crystal & case & functional & remark & initial-state O 1s binding-energy shift (relative to its element's mean in the defect-free film) [eV] & initial-state O 1s binding-energy shift (relative to the same atom without the defect) [eV] \\
\hline
amorphous InGaZnO$_{4}$ cooled from the melt at 270 K/ps & O atom (bonded to 1 In, 1 Ga and 1 Zn; 1.62 Å from the defect) at interstitial H (charge -1; as a hydroxyl; nearest metals In at 2.4 Å, In at 2.6 Å, Zn at 2.6 Å, Zn at 2.8 Å and Ga at 2.9 Å) & r2SCAN & not checked against measurements; a learned potential made the glass; it may ionize in a larger cell; metals trap two of the electrons, and in HSE06 such forms are almost never as stable as charge +1; includes a lasting rearrangement of the glass; without the cell's charged background, about 0.2 eV higher per unit of positive charge; with the core hole its sign may differ & -0.23 & 0.28 \\
amorphous In-Ga-Zn oxide (In:Ga:Zn = 2:1:3) & O atom (bonded to 1 In, 1 Ga and 2 Zn; 3.22 Å from the defect) at an O vacancy (charge 0; the missing O was bonded to 2 In and 1 Zn; nearest metals Zn at 1.3 Å, In at 2.1 Å, In at 2.2 Å, Ga at 2.9 Å and Ga at 3.0 Å) & r2SCAN & not checked against measurements; a learned potential made the glass; with the core hole its sign may differ & -0.07 & -0.16 \\
amorphous ternary oxide containing gallium and zinc in a mole ratio of 1 to 2 & O atom (bonded to 1 Ga and 3 Zn; 3.52 Å from the defect) at an O vacancy (charge +2; the missing O was bonded to 1 Ga and 2 Zn; nearest metals Zn at 1.8 Å, Ga at 1.9 Å, Zn at 2.2 Å, Ga at 3.1 Å and Zn at 3.4 Å) & r2SCAN & not checked against measurements; a learned potential made the glass; includes a lasting rearrangement of the glass; without the cell's charged background, about 0.2 eV higher per unit of positive charge; with the core hole its sign may differ & 0.39 & -0.10 \\
amorphous In-Ga-Zn oxide (In:Ga:Zn = 2:3:1) & O atom (bonded to 2 In and 1 Ga; to 2 In, 1 Ga and 1 Zn without the defect; 3.72 Å from the defect) at interstitial H (charge -1; as a hydroxyl; nearest metals In at 2.6 Å, Ga at 2.8 Å, In at 2.9 Å, Ga at 3.0 Å and In at 3.1 Å) & r2SCAN & not checked against measurements; a learned potential made the glass; metals trap two of the electrons, and in HSE06 such forms are almost never as stable as charge +1; includes a lasting rearrangement of the glass; without the cell's charged background, about 0.2 eV higher per unit of positive charge; with the core hole its sign may differ & 0.19 & 0.00 \\
amorphous ternary oxide containing indium and gallium in a mole ratio of 1 to 5 & O atom (bonded to 3 Ga; 3.34 Å from the defect) at an O vacancy with one H 2.9 Å away (charge -1; as H on metal; the missing O was bonded to 4 Ga; the metals nearest to the vacant site are Ga at 1.4 Å, Ga at 1.5 Å, Ga at 2.4 Å, Ga at 3.5 Å and Ga at 3.8 Å) & r2SCAN & not checked against measurements; a learned potential made the glass; metals trap two of the electrons, and in HSE06 such forms are almost never as stable as charge +1; without the cell's charged background, about 0.2 eV higher per unit of positive charge; with the core hole its sign may differ & 0.30 & -0.18 \\
amorphous In-Ga oxide (In:Ga = 1:2) & O atom (bonded to 1 In and 1 Ga; 2.58 Å from the defect) at interstitial H (charge -1; as H on metal; nearest metals In at 1.9 Å, In at 2.0 Å, Ga at 3.2 Å, Ga at 3.2 Å and In at 3.5 Å) & r2SCAN & not checked against measurements; a learned potential made the glass; usually not the lowest form at this charge; includes a lasting rearrangement of the glass; without the cell's charged background, about 0.2 eV higher per unit of positive charge; with the core hole its sign may differ & -0.95 & 0.01 \\
amorphous In-Ga-Zn oxide (In:Ga:Zn = 4:1:1) & O atom (bonded to 3 In and 1 Ga; 2.47 Å from the defect) at an O vacancy (charge 0; the missing O was bonded to 4 In; nearest metals In at 1.8 Å, In at 2.0 Å, In at 2.4 Å, In at 2.7 Å and In at 3.6 Å) & r2SCAN & not checked against measurements; a learned potential made the glass; it may ionize in a larger cell; with the core hole its sign may differ & 0.44 & 0.27 \\
amorphous ternary oxide containing indium and gallium in a mole ratio of 2 to 1 & O atom (bonded to 3 In and 1 Ga; 3.87 Å from the defect) at an O vacancy (charge 0; the missing O was bonded to 3 In; nearest metals In at 1.6 Å, In at 1.9 Å, In at 2.3 Å, In at 3.3 Å and In at 3.5 Å) & r2SCAN & not checked against measurements; a learned potential made the glass; with the core hole its sign may differ & 0.17 & 0.15 \\
amorphous Ga2O3 & O atom (bonded to 3 Ga; 3.08 Å from the defect) (the lower in shift of 2 such) at an O vacancy holding one H (charge +1; as H on metal; the missing O was bonded to 3 Ga; nearest metals Ga at 1.6 Å, Ga at 2.8 Å, Ga at 3.0 Å, Ga at 3.1 Å and Ga at 3.3 Å) & r2SCAN & not checked against measurements; a learned potential made the glass; without the cell's charged background, about 0.2 eV higher per unit of positive charge; with the core hole its sign may differ & 0.20 & 0.12 \\
amorphous phase of In-Ga-Zn-O with 3:2:1 cation stoichiometry & O atom (bonded to 3 In and 1 Zn; 3.91 Å from the defect) at an O vacancy holding two H (charge +2; as one H on metal and a hydroxyl; the missing O was bonded to 3 In and 1 Ga; nearest metals In at 2.1 Å, In at 2.2 Å, Ga at 2.4 Å, In at 2.4 Å and Ga at 3.7 Å) & r2SCAN & not checked against measurements; a learned potential made the glass; without the cell's charged background, about 0.2 eV higher per unit of positive charge; with the core hole its sign may differ & -0.28 & 0.17 \\
amorphous In-Ga-Zn oxide (In:Ga:Zn = 3:1:2) & O atom (bonded to 2 In and 2 Zn; 3.29 Å from the defect) at an O vacancy holding one H (charge -1; as H on metal; the missing O was bonded to 3 In and 1 Ga; nearest metals In at 2.0 Å, Ga at 2.1 Å, In at 2.2 Å, In at 2.2 Å and Zn at 3.3 Å) & r2SCAN & not checked against measurements; a learned potential made the glass; it may ionize in a larger cell; metals trap two of the electrons, and in HSE06 such forms are almost never as stable as charge +1; without the cell's charged background, about 0.2 eV higher per unit of positive charge; with the core hole its sign may differ & 0.18 & -0.34 \\
amorphous ternary oxide containing indium and gallium in a mole ratio of 1 to 1 & O atom (bonded to 2 In and 1 Ga; 3.82 Å from the defect) at interstitial H (charge -1; as a hydroxyl; nearest metals Ga at 2.4 Å, In at 2.7 Å, In at 2.8 Å, Ga at 3.0 Å and Ga at 3.1 Å) & r2SCAN & not checked against measurements; a learned potential made the glass; it may ionize in a larger cell; metals trap two of the electrons, and in HSE06 such forms are almost never as stable as charge +1; without the cell's charged background, about 0.2 eV higher per unit of positive charge; with the core hole its sign may differ & -0.27 & -0.22 \\
amorphous ternary oxide containing gallium and zinc in a mole ratio of 1 to 5 & O atom (bonded to 2 Ga and 1 Zn; 3.00 Å from the defect) at an O vacancy with one H 2.3 Å away (charge -1; as H on metal; the missing O was bonded to 2 Ga and 1 Zn; the metals nearest to the vacant site are Ga at 1.6 Å, Ga at 1.8 Å, Zn at 2.5 Å, Zn at 2.9 Å and Zn at 3.3 Å) & r2SCAN & not checked against measurements; a learned potential made the glass; metals trap two of the electrons, and in HSE06 such forms are almost never as stable as charge +1; without the cell's charged background, about 0.2 eV higher per unit of positive charge; with the core hole its sign may differ & 0.00 & -0.13 \\
amorphous phase of In-Ga-Zn-O with 10:1:1 cation stoichiometry & O atom (bonded to 2 In and 1 Ga; 2.53 Å from the defect) at an O vacancy holding two H (charge 0; as two H on metals; the missing O was bonded to 2 Ga and 1 Zn; nearest metals Ga at 1.6 Å, Ga at 2.1 Å, Zn at 2.1 Å, Ga at 3.2 Å and In at 3.5 Å) & r2SCAN & not checked against measurements; a learned potential made the glass; includes a lasting rearrangement of the glass; with the core hole its sign may differ & -0.01 & -0.39 \\
amorphous ternary oxide containing indium and zinc in a mole ratio of 1 to 1 & O atom (bonded to 3 In and 1 Zn; 2.92 Å from the defect) at an O vacancy holding one H (charge +1; as H on metal; the missing O was bonded to 2 In and 2 Zn; nearest metals Zn at 1.9 Å, In at 2.1 Å, In at 2.2 Å, Zn at 2.3 Å and Zn at 3.0 Å) & r2SCAN & not checked against measurements; a learned potential made the glass; without the cell's charged background, about 0.2 eV higher per unit of positive charge; with the core hole its sign may differ & -0.19 & 0.15 \\
amorphous ternary oxide containing gallium and zinc in a mole ratio of 1 to 1 & O atom (bonded to 3 Ga and 1 Zn; 3.72 Å from the defect) at an O vacancy holding two H (charge +2; as one H on metal and a hydroxyl; the missing O was bonded to 2 Ga and 1 Zn; nearest metals Ga at 1.7 Å, Ga at 1.9 Å, Zn at 2.3 Å, Zn at 2.7 Å and Ga at 3.4 Å) & r2SCAN & not checked against measurements; a learned potential made the glass; without the cell's charged background, about 0.2 eV higher per unit of positive charge; with the core hole its sign may differ & 0.57 & 0.54 \\
amorphous Ga-Zn oxide (Ga:Zn = 2:1) & O atom (neighbours Ga at 1.83 Å (which has 4 O), Ga at 1.85 Å (5 O), Ga at 1.98 Å (4 O); 2.53 Å from the defect) at interstitial H (charge -1; as H on metal; nearest metals Ga at 1.6 Å, Ga at 2.5 Å, Zn at 2.6 Å, Ga at 2.9 Å and Ga at 3.1 Å) & r2SCAN & not checked against measurements; a learned potential made the glass; usually not the lowest form at this charge; without the cell's charged background, about 0.2 eV higher per unit of positive charge; with the core hole its sign may differ & -0.21 & -0.84 \\
amorphous ternary oxide containing indium and zinc in a mole ratio of 5 to 1 & O atom (bonded to 4 In; 3.23 Å from the defect) at an O vacancy (charge +2; the missing O was bonded to 3 In; nearest metals In at 2.3 Å, In at 2.5 Å, In at 3.0 Å, In at 3.6 Å and In at 3.7 Å) & r2SCAN & not checked against measurements; a learned potential made the glass; includes a lasting rearrangement of the glass; without the cell's charged background, about 0.2 eV higher per unit of positive charge; with the core hole its sign may differ & -0.26 & -0.03 \\
amorphous phase of In-Ga-Zn-O with 2:1:2 cation stoichiometry & O atom (bonded to 3 In; 2.63 Å from the defect) at an O vacancy with one H 2.1 Å away (charge -1; as H on metal; the missing O was bonded to 3 In and 1 Zn; the metals nearest to the vacant site are Zn at 1.7 Å, In at 1.7 Å, In at 2.1 Å, In at 2.6 Å and Zn at 3.6 Å) & r2SCAN & not checked against measurements; a learned potential made the glass; it may ionize in a larger cell; metals trap two of the electrons, and in HSE06 such forms are almost never as stable as charge +1; without the cell's charged background, about 0.2 eV higher per unit of positive charge; with the core hole its sign may differ & -0.60 & -0.01 \\
amorphous phase of In-Ga-Zn-O with 3:1:1 cation stoichiometry & O atom (bonded to 2 In and 1 Zn; 2.78 Å from the defect) at an O vacancy holding two H (charge 0; as two H on metals; the missing O was bonded to 1 In and 2 Ga; nearest metals Ga at 2.0 Å, Ga at 2.2 Å, In at 2.7 Å, In at 3.4 Å and In at 3.6 Å) & r2SCAN & not checked against measurements; a learned potential made the glass; with the core hole its sign may differ & -0.20 & 0.04 \\
amorphous In-Ga-Zn oxide (In:Ga:Zn = 1:2:1) & O atom (bonded to 1 In, 2 Ga and 1 Zn; 3.40 Å from the defect) at an O vacancy holding one H (charge -1; as H on metal; the missing O was bonded to 1 In and 2 Zn; nearest metals Zn at 1.7 Å, Zn at 1.9 Å, In at 2.3 Å, Ga at 3.3 Å and Ga at 3.7 Å) & r2SCAN & not checked against measurements; a learned potential made the glass; metals trap two of the electrons, and in HSE06 such forms are almost never as stable as charge +1; without the cell's charged background, about 0.2 eV higher per unit of positive charge; with the core hole its sign may differ & 0.30 & 0.09 \\
amorphous ternary oxide containing gallium and zinc in a mole ratio of 5 to 1 & O atom (bonded to 2 Ga and 2 Zn; 2.78 Å from the defect) at an O vacancy with one H 2.9 Å away (charge -1; as H on metal; the missing O was bonded to 3 Ga; the metals nearest to the vacant site are Ga at 1.6 Å, Ga at 1.6 Å, Ga at 2.1 Å, Ga at 3.4 Å and Ga at 3.4 Å) & r2SCAN & not checked against measurements; a learned potential made the glass; metals trap two of the electrons; without the cell's charged background, about 0.2 eV higher per unit of positive charge; with the core hole its sign may differ & 0.04 & -0.09 \\
amorphous ternary oxide containing indium and zinc in a mole ratio of 2 to 1 & O atom (bonded to 2 In and 2 Zn; 3.58 Å from the defect) at an O vacancy (charge +2; the missing O was bonded to 4 In; nearest metals In at 2.4 Å, In at 2.4 Å, In at 2.7 Å, In at 2.9 Å and Zn at 3.6 Å) & r2SCAN & not checked against measurements; a learned potential made the glass; without the cell's charged background, about 0.2 eV higher per unit of positive charge; with the core hole its sign may differ & 0.34 & -0.30 \\
amorphous phase of In-Ga-Zn-O with 2:1:1 cation stoichiometry & O atom (bonded to 2 In and 2 Zn; 2.47 Å from the defect) at an O vacancy with one H 2.6 Å away (charge -1; as H on metal; the missing O was bonded to 1 In, 1 Ga and 2 Zn; the metals nearest to the vacant site are Ga at 1.6 Å, In at 1.7 Å, Zn at 2.2 Å, Zn at 2.3 Å and Zn at 3.6 Å) & r2SCAN & not checked against measurements; a learned potential made the glass; metals trap two of the electrons, and in HSE06 such forms are almost never as stable as charge +1; without the cell's charged background, about 0.2 eV higher per unit of positive charge; with the core hole its sign may differ & -0.04 & -0.33 \\